Simulation summary

BaSrC3 [C2/m] by r²SCAN → enthalpy of formation -0.14 eV atom⁻¹
TlSbO3 [P6322] by r2SCAN+rVV10 → shear modulus μ 26 GPa, elastic modulus 65 GPa
Ti3C [P-6m2] by r²SCAN (remark: the magnetic order is undecided) → highest magnetic moment on any atom 0.06 μ_B, magnetic polarization J 0.00 T, magnitude of the spin polarisation P at the Fermi energy 7 %, energy of the lowest non-ferromagnetic order relative to the ferromagnetic state 1 meV per magnetic atom
low-temperature tetragonal La2NiO4, native oxygen interstitial (O_i) by r2SCAN+U → O binding energy (one added atom) -0.10 eV, relaxation volume of one O interstitial -2.2 Å³, difference in total cell magnetic moment (with minus without one interstitial O atom) 2 μ_B, magnitude of the relaxation volume of a single O interstitial 2.2 Å³
perovskite NaMoO3, (211) slab by r²SCAN → non-dissociative H2 adsorption energy with the r2SCAN functional -0.11 eV
OsSi22O44(PO4) [C2] by HSE06 → calculated bandgap energy 3.42 eV
KBa2HfTaO7 [P4/nmm] by r²SCAN → enthalpy of formation -3.25 eV atom⁻¹
PtOsP8F24 [R3m], (01-12) slab by r2SCAN+rVV10 → surface formation energy 0.08 J/m2
PbSnTe2 [R-3m] by HSE06 → calculated direct gap E_g^dir 0.66 eV, calculated E_g (with SOC) 0.06 eV
Pd4GaAl4 [R-3m] by PBEsol → shear modulus μ 59 GPa, elastic modulus 157 GPa
Mg3NiO4 [Cm] by r2SCAN+U → shear modulus μ 32 GPa, elastic modulus 89 GPa
Y2OsPtAl2 [Pmc21] by r²SCAN → ρ 8.80 g cm⁻³, formation energy with respect to competing phases 35 meV atom⁻¹, atomisation energy per atom 5.74 eV atom⁻¹, electronic DOS g(E_F) 0.61 per eV per atom